Task: estimate the PET-MAD-S 1.6 (machine-learned potential) result for 2H-SiC (P6_3mc) (initially wurtzite).
Answer: energy relative to the P63mc (form 1) structure 9.76 meV/atom

Q: What does Stillinger-Weber (force field) give for hexagonal ZnS (initially wurtzite)?
A: The energy relative to the P63mc (form 1) structure is -0.03 meV/atom.